Simulation summary

Task: estimate the GGA-PBEsol result for trigonal silver indium gallium fluoride (AgIn2GaF6) (P-3m1) (remark: doubtful).
Answer: harmonic average of the effective mass of holes over crystal directions 1.852 m_e

Task: estimate the r²SCAN result for cubic GaAsO4 (F-43m) (remark: doubtful).
Answer: harmonic average of the effective mass of holes over crystal directions 2.275 m_e

Task: estimate the r²SCAN result for PbZn3TeSeS2 (Pm).
Answer: harmonic average of the effective mass of holes over crystal directions 0.862 m_e, max. Γ phonon freq. (computed cell) 307.3 cm-1 and ΔE_mix vs. Pm PbZn3TeSe3 and Pm PbZn3TeS3 14.83 meV atom⁻¹

Task: estimate the GGA-PBEsol result for monoclinic Tl2In3P3S3 (Pm) (remark: doubtful: the gap is so narrow that the bands may be inverted).
Answer: harmonic average of the effective mass of holes over crystal directions 0.565 m_e